Within PBE+D3(BJ), NbSSe (space group P-6m2) (P-6m2 ordered phase, 35% dissimilar pairs) is found to have an energy of formation of -1.03 eV per atom. Within MACE-MPA-0 (machine-learned potential), Zn2GaIn3O8 (space group R-3m) is found to have an energy of formation of -1.71 eV per atom. Within PET-OMat-S (machine-learned potential), Hg₂Mg₅S₆Te (space group R3m) is found to have an energy of formation of -0.94 eV per atom. CdHg₅Te₆ (space group Pm) was studied in PBE, where its energy of formation equals -0.21 eV per atom. Within r2SCAN, Ti3Ni3SiGe2 (space group P-62m) is found to have an energy of formation of -0.73 eV per atom. Within r2SCAN, Sc₂YN₃ (space group P-3m1) (remark: doubtful: it includes the strain energy of another functional's geometry) is found to have an energy of formation of -2.10 eV per atom. Within PET-MAD-S 1.6 (machine-learned potential), NaHgP (space group P63mc) is found to have an energy of formation of -0.24 eV per atom. Within MACE-MPA-0 (machine-learned potential), Ge2Au2Te5 (space group P-3m1) (remark: doubtful: it includes the strain energy of another functional's geometry) is found to have an energy of formation of -0.08 eV per atom. Au₂PbP₂ (space group Cmcm) was studied in MACE-MPA-0 (machine-learned potential), where its energy of formation equals -0.16 eV per atom. W₄Ag (space group I4/mmm) was studied in SCAN (remark: doubtful: it includes the strain energy of another functional's geometry), where its energy of formation equals 0.51 eV per atom. Within PBE, GeSi3 (space group R3m) is found to have an energy of formation of 0.02 eV per atom. alpha-AuTi₃ (space group Pm-3m) was studied in PW91, where its energy of formation equals -0.24 eV per atom. Within PBEsol, Fe₃SnC (space group Pm-3m) is found to have an energy of formation of -0.04 eV per atom. Fe₂Co₂Pd (space group R3m) was studied in MACE-MPA-0 (machine-learned potential), where its energy of formation equals 0.10 eV per atom. Within PBE, Pr₂Ni₃Ge₂Si₃ (space group Ibam) is found to have an energy of formation of -0.71 eV per atom. Within PBEsol, ordered NiGe₀.₂₅Si₀.₇₅ (space group Pm) (remark: doubtful: it includes the strain energy of another functional's geometry) is found to have an energy of formation of -0.52 eV per atom. Within LDA, Ga₂InAlAs₄ (space group P3m1) is found to have an energy of formation of -0.30 eV per atom. PbPSe₃ (space group P2₁/c) was studied in PET-OMat-S (machine-learned potential), where its energy of formation equals -0.33 eV per atom. VPtPd2Si4 (space group Pm) was studied in PET-OMat-S (machine-learned potential), where its energy of formation equals -0.49 eV per atom. Zr₄CoAg (space group I422) was studied in rev-vdW-DF2 (remark: doubtful: it includes the strain energy of another functional's geometry), where its energy of formation equals -0.09 eV per atom. Within revPBE, SrCaTi₂O₆ (space group P4/mmm) (remark: doubtful: it includes the strain energy of another functional's geometry) is found to have an energy of formation of -3.17 eV per atom. Within PBE, CuO₂ (space group Cmcm) (remark: doubtful) is found to have an energy of formation of -0.03 eV per atom. Ru₅GeSi₂ (space group P2/m) was studied in MACE-MPA-0 (machine-learned potential), where its energy of formation equals -0.35 eV per atom. Cs₂RbI₃ (space group I4/mmm) was studied in PBE, where its energy of formation equals -1.71 eV per atom. CdAl₂Bi₂ (space group Cmmm) was studied in r2SCAN, where its energy of formation equals 0.30 eV per atom. Ge₂SbBiSe₅ (space group P3m1) was studied in rev-vdW-DF2, where its energy of formation equals -0.29 eV per atom. Within BLYP, Hf4Zr3Mn (space group Pmm2) (remark: doubtful: it includes the strain energy of another functional's geometry) is found to have an energy of formation of 0.07 eV per atom. V2HfCN2 (space group I4/mmm) was studied in WC (remark: doubtful: it includes the strain energy of another functional's geometry), where its energy of formation equals -0.95 eV per atom. Rb₂BaZnF₆ (space group P4/mmm) was studied in LDA, where its energy of formation equals -3.14 eV per atom. CoPtNi₂ (space group C2/m) was studied in PET-OMat-S (machine-learned potential), where its energy of formation equals -0.04 eV per atom. ordered Sc₀.₈Al₀.₂N (space group R-3m) was studied in PET-MAD-S 1.6 (machine-learned potential), where its energy of formation equals -2.04 eV per atom. Ta3WC4 (space group C2/c) was studied in PBE, where its energy of formation equals -0.44 eV per atom.